When interstitial H in LaIr2Al9 in I41/amd is calculated with DFT-r2SCAN, the binding energy of a single interstitial H atom is -0.17 eV, the effective volume of one added hydrogen atom is 3.7 Å3 and the change in total magnetic moment of the cell on adding one H atom is 0.00 μ_B. When lutetium telluride (Lu₂Te₃) in R3̄m (element: Te) is calculated with r²SCAN+D4, the surface V_Te formation energy is 3.86 eV. When the Li₆Cu₄Zn₄BeSi₅S₂₀(121) surface in I4̄ is calculated with DFT-r2SCAN, the surface energy per unit area is 0.54 J m-2. When CaMg3(TeO3)4 in P-1 is calculated with DFT-r2SCAN, the theoretical minimum direct band gap is 3.98 eV. We ran DFT-r2SCAN on hafnium lead carbide (Hf₃Pb₂C₂) in P3̄m1 and found that its average surface energy of the equilibrium crystal shape is 0.32 J m-2, its area fraction of the dominant facet family in the Wulff shape is 82 %, its flatness of the Wulff construction is 9.89, its crystal elongation from the Wulff construction is 1 and its Wulff crystal sphericity is 0.43. We ran optB86b-vdW on Ga₃IO₈ in P2 and found that its heat of formation is -1.32 eV per atom. We ran r²SCAN+rVV10 on NiAs-type TiAs in P6₃/mmc and found that its net spin moment is 0.00 Bohr magnetons per atom. We ran DFT-r2SCAN on iridium zinc gallium arsenide (Ir₈ZnGa₅As) in P4mm and found that its B_0 is 241 GPa.